Computed values

compound  theory  remark  effective work function of the metal on the dielectric [eV]
crystalline IrW electrode on a-Al₂O₃  r²SCAN  a learned potential made the glass; this method failed its lab check  4.970
crystalline Hf₃YN₄ electrode on a-Al₂O₃, with 7 O/nm² at the interface  r²SCAN  a learned potential made the glass; this method failed its lab check  4.693